Computed values

| crystal | symmetry | case | method | result |
|---|---|---|---|---|
| Pd2Si | Fm-3m | - | r2SCAN | magnetic moment 0.00 μ_B/atom |
| Ba$_3$AsP$_2$ | P$\bar{6}$2m | - | r2SCAN+rVV10 | formation enthalpy -1.25 eV per atom |
| YMn₇O₁₂ | Im3̄ | neutral V_{O} center, O-rich growth conditions | r2SCAN | defect formation enthalpy ΔH$_f$ 3.98 eV |
| Ca5Pb2VBr16 | Cm | - | HSEsol | calculated electronic band gap 3.61 eV |